hexagonal Ta$_{2}$Zr in P6$_{3}$/mmc, (10$\bar{1}$0)-oriented surface, slab thickness = 14.4 Å / HSE06 hybrid DFT (remark: doubtful: it includes the strain energy of another functional's geometry) / surface energy σ 2.0 J/m2
VS in Pnma, (110) surface, 8.3 Å film / DFT-LDA (remark: doubtful: it includes the strain energy of another functional's geometry) / surface energy σ 1.9 J/m2
Ca2Rh2Sb in C2/c / HISS / calculated band gap E$_{g}$ 0.0 eV
trigonal CoTiGe in P31m, antimony-on-germanium substitution (next to 6 Co and 3 Ti), site fraction 1/9 / AM05 (remark: doubtful: the cells may be in different spin or electronic states, so their differences needn't come from the stated change) / density of states within about 0.4 eV of the Fermi energy 0.789 states/eV per atom / spin polarization P close to the Fermi level 0.15 % / total spin magnetic moment of the cell 0.310 μ_B / largest single-site spin moment (m$_{max}$) 0.281 μ_B
orthorhombic ZnSr$_{2}$Sb$_{2}$ in Ibam, germanium-on-antimony substitution, site fraction 1/12 / r2SCAN meta-GGA / lattice constant a 6.899 Å / b 13.58 Å / lattice parameter c 6.752 Å / mean distance between the dopant and its 2 nearest neighbours 2.535 Å / atomic volume change ΔΩ/Ω$_{0}$ -1.119 %
tetragonal Fe$_{2}$La$_{2}$O$_{3}$S$_{2}$ in I4/mmm / DFT (PBEsol) / volume per atom 15 Å³ per atom
rhombohedral ZnPt$_{3}$Ca$_{2}$ in R$\bar{3}$m, neutral interstitial nitrogen atom, 24-atom supercell / HSE06 hybrid DFT / density of states within about 0.4 eV of the Fermi energy 0.270 states/eV per atom
monoclinic CsAsH in C2/m / HSEsol / calculated band gap E$_{g}$ 1.1 eV